Computed values

PBEsol gives a (0001)-oriented In<sub>3</sub>Ni<sub>2</sub> surface [P-3m1] (15.9 Å film) an avg. NN distance r<sub>NN</sub> of 2.623 angstrom, a separation of the film's two opposite outermost atomic planes of 14.29 angstrom and a shortest interatomic contact of 2.603 angstrom.
PBE predicts that the (11-20) surface of MgPtO2 [R-3m] (8.9 Å film) has an avg. NN distance r<sub>NN</sub> of 1.957 angstrom, a separation of the film's two opposite outermost atomic planes of 7.473 angstrom and a shortest interatomic contact of 1.916 angstrom.
r2SCAN predicts that the (010) surface of Al3NPSb [Cm] (3.6 Å film) has an avg. NN distance r<sub>NN</sub> of 2.024 angstrom, a separation of the film's two opposite outermost atomic planes of 3.505 angstrom and a shortest interatomic contact of 1.801 angstrom.
PBEsol gives the (11-20) surface of CoPtCu [P3m1] (6.6 Å film) an avg. NN distance r<sub>NN</sub> of 2.436 angstrom, a separation of the film's two opposite outermost atomic planes of 5.311 angstrom and a shortest interatomic contact of 2.309 angstrom.
PBE predicts that a (110)-oriented film of RhAl (rhodium aluminide) (about 8 Å thick, with Zr for the outermost Al) has an avg. NN distance r<sub>NN</sub> of 2.598 angstrom, a geometric thickness (center to center of the outermost atoms) of 7.114 angstrom and a nearest-neighbour separation between a substitutional atom and the host film of 2.640 angstrom.
PBEsol gives the (010) surface plane of SnS (tin(II) sulfide) [Pnma] (6.0 Å film) an avg. NN distance r<sub>NN</sub> of 2.494 angstrom, a separation of the film's two opposite outermost atomic planes of 3.693 angstrom and a shortest interatomic contact of 2.421 angstrom.
PBEsol gives the (001) surface of TiW [P21/m] (10.3 Å film) an avg. NN distance r<sub>NN</sub> of 2.599 angstrom, a separation of the film's two opposite outermost atomic planes of 8.702 angstrom and a shortest interatomic contact of 2.529 angstrom.
PBE gives the (100) surface of FeNi6 [C2/m] (4.1 Å film) an avg. NN distance r<sub>NN</sub> of 2.407 angstrom, a separation of the film's two opposite outermost atomic planes of 3.291 angstrom and a shortest interatomic contact of 2.386 angstrom.
PBE gives the (11-20) surface of In2GaAlP4 [P3m1] (4.0 Å film) an avg. NN distance r<sub>NN</sub> of 2.387 angstrom, a separation of the film's two opposite outermost atomic planes of 2.709 angstrom and a shortest interatomic contact of 2.310 angstrom.
PBE gives the (001) surface of NiAsSe [P213] (8.8 Å film) an avg. NN distance r<sub>NN</sub> of 2.378 angstrom, a separation of the film's two opposite outermost atomic planes of 7.273 angstrom and a shortest interatomic contact of 2.334 angstrom.
PBE gives the (10-10) surface of AgNiSn2 [P-3m1] (7.2 Å film) an avg. NN distance r<sub>NN</sub> of 2.599 angstrom, a separation of the film's two opposite outermost atomic planes of 5.564 angstrom and a shortest interatomic contact of 2.548 angstrom.
PBEsol predicts that a (110) film of NiAl (about 8 Å thick, with Si for the outermost Al) has an avg. NN distance r<sub>NN</sub> of 2.410 angstrom, a geometric thickness (center to center of the outermost atoms) of 5.952 angstrom and a nearest-neighbour separation between a substitutional atom and the host film of 2.383 angstrom.
PBEsol predicts that a (010)-oriented ordered Mg<sub>0.25</sub>Zn<sub>0.75</sub>O surface [Cm] (4.9 Å film) has an avg. NN distance r<sub>NN</sub> of 1.894 angstrom, a separation of the film's two opposite outermost atomic planes of 3.271 angstrom and a shortest interatomic contact of 1.853 angstrom.
PBE gives the (010) surface of ZrTiSi2 [Pmc21] (15.5 Å film) an avg. NN distance r<sub>NN</sub> of 2.533 angstrom, a separation of the film's two opposite outermost atomic planes of 14.50 angstrom and a shortest interatomic contact of 2.387 angstrom.
PBEsol gives a (0001)-oriented film of IrRu<sub>2</sub> (about 13 Å thick ({111} on the underlying cubic axes), with Co for the outermost Ru) an avg. NN distance r<sub>NN</sub> of 2.571 angstrom, a geometric thickness (center to center of the outermost atoms) of 10.61 angstrom and a nearest-neighbour separation between a substitutional atom and the host film of 2.540 angstrom.
PBE gives the (100) surface of D022 TaAl3 [I4/mmm] (3.9 Å film) an avg. NN distance r<sub>NN</sub> of 2.682 angstrom, a separation of the film's two opposite outermost atomic planes of 1.902 angstrom and a shortest interatomic contact of 2.653 angstrom.